First-principles data

rev-vdW-DF2 predicts that ZrHf<sub>4</sub>S<sub>5</sub>Se<sub>5</sub> in P3m1 has a calculated band gap of 0.26 eV.

r2SCAN meta-GGA gives TiSi<sub>3</sub>NbC<sub>5</sub> in P3m1 (-0.5% uniaxial deformation along [0001]) a calculated band gap of 0.00 eV.

HSE06+D3(BJ) predicts that C<sub>4</sub>H<sub>5</sub>N<sub>3</sub>Se<sub>5</sub> in P-1 has a calculated band gap of 1.82 eV.

rVV10 gives Ga<sub>4</sub>Co<sub>2</sub>Sc in R-3m a calculated band gap of 0.00 eV.

HSE06 hybrid DFT gives NaCdI3 in R-3 (+2% biaxial strain in the (0001) plane) a calculated band gap of 3.22 eV.

RS-DDH predicts that C<sub>14</sub>H<sub>14</sub>N<sub>4</sub>O<sub>6</sub> in P-1 (at 3 GPa) has a calculated band gap of 4.67 eV.

DFT (PBEsol) predicts that Sn<sub>4</sub>Si<sub>3</sub>Ge in P3m1 (-1.5% biaxial strain parallel to (0001)) (remark: doubtful: the gap is so narrow that the bands may be crossed or inverted) has a calculated band gap of 0.08 eV.

HSE06 hybrid DFT gives AlGa<sub>6</sub>N<sub>3</sub>As<sub>4</sub> in R3m (cell parameters taken from Ga<sub>6</sub>AlN<sub>3</sub>P<sub>4</sub>) a calculated band gap of 0.00 eV.

HSE06 hybrid DFT predicts that Sc<sub>4</sub>La<sub>2</sub>As<sub>2</sub>S in Cm (-2.4% biaxial strain parallel to (001)) has a calculated band gap of 0.00 eV.

r2SCAN+D3(BJ) predicts that Ge<sub>3</sub>SeS<sub>5</sub> in R3 has a calculated band gap of 0.76 eV.

DFT-LDA predicts that CaCuO2 in P21/m has a calculated band gap of 0.00 eV. Experiment gives CaCuO2 (P4/mmm) a band gap of 1.5 eV.

HSE06 hybrid DFT predicts that Pb<sub>2</sub>InPd<sub>2</sub>RuMg<sub>3</sub> in Amm2 has a calculated band gap of 0.00 eV.

HSE06 hybrid DFT gives CuPd<sub>2</sub>Hf in P4/mmm a calculated band gap of 0.00 eV.

HISS gives Cu<sub>7</sub>Cr in Fm-3m a calculated band gap of 0.00 eV.

HISS gives ZnHf<sub>3</sub>O in Cmcm (cell parameters taken from Hf<sub>3</sub>NiO) a calculated band gap of 0.00 eV.

DFT (PBEsol) gives Ga<sub>2</sub>Al<sub>4</sub>FeSc<sub>2</sub> in I4/mmm a calculated band gap of 0.00 eV.

HSEsol gives CSe<sub>2</sub> (carbon diselenide) in P4<sub>2</sub>/mnm (at 1 GPa) a calculated band gap of 2.71 eV.

TM gives A15 V3Pt in Pm-3n (at 3 GPa) a calculated band gap of 0.00 eV. In experiments on V3Pt (A15, Pm-3n) at ambient pressure, the band gap is 0 eV (a metal, no gap).

r2SCAN meta-GGA gives Al<sub>6</sub>N<sub>3</sub>P<sub>2</sub>As in Pmm2 a calculated band gap of 0.00 eV.

HSE06 hybrid DFT gives AlAg<sub>7</sub> in Fm-3m a calculated band gap of 0.00 eV.

HSE12s gives SO2 in Aea2 a calculated band gap of 4.73 eV.

r2SCAN meta-GGA gives Co<sub>2</sub>Ag<sub>3</sub>Ti<sub>3</sub> in R-3m (cell parameters taken from Ti<sub>3</sub>Ag<sub>3</sub>Pt<sub>2</sub>) a calculated band gap of 0.00 eV.

HSE06 hybrid DFT gives CsPo in Pbam (+3% biaxial strain in the (001) plane) a calculated band gap of 1.21 eV.

HSE06+D3(BJ) gives SnAlTe<sub>3</sub> in P-31m (cell parameters taken from AlGeTe<sub>3</sub>) a calculated band gap of 0.90 eV.